{"compound": "ZrSnSe₄", "space_group": "P3̄m1, no. 164", "system": "neutral vacant tin site, 24-atom host supercell", "method": "HSEsol", "theoretical largest energy gap near the Fermi level [eV]": 0.601, "theoretical energy gap between occupied and unoccupied states [eV]": 0.601}